Simulation summary

crystal & system & functional & remark & result \\
\hline
GaAs & As–S complex (As_Ga–S_As), charge +1, atom: As with 3 As at 2.48 to 2.49 Å and 1 S at 3.05 Å, part of the defect & HSE06 ΔSCF on r2SCAN geometries & such values missed their lab check; one k-point can split like atoms by about 0.3 eV & As 3d core-level binding energy shift from the defect-free crystal 1.18 eV \\
AlAs & vacancy–H complex (V_As–H_i), charge -2, atom: As with 4 Al at 2.44 to 2.91 Å, 2.2 Å from the defect & r2SCAN ΔSCF & such values missed their lab check; one k-point can split like atoms by about 0.3 eV & As 3d core-level binding energy shift from the defect-free crystal -1.05 eV; As 3d BE shift due to initial-state effects, relative to the perfect lattice -0.91 eV; final-state relaxation contribution to the As 3d BE shift from the perfect-lattice value -0.14 eV \\